According to r²SCAN on HSE06 geometries, the B-vacancy pair (B$_{\mathrm{Si}}$–V$_{\mathrm{N}}$) in beta-Si$_3$N$_4$ (charge +1, spin 1/2, on the N site with 3 Si at a mean 1.73 Å, about Cs symmetry, nucleus: N with 3 Si at 1.70 to 1.75 Å, 1.7 Å from the atom with the most spin, mean of 2 alike) (remark: this charge is never the stable one) has a ¹⁴N NQCC of -2.21 MHz and a spin density integrated over the atom's Voronoi cell of 0.036 electrons.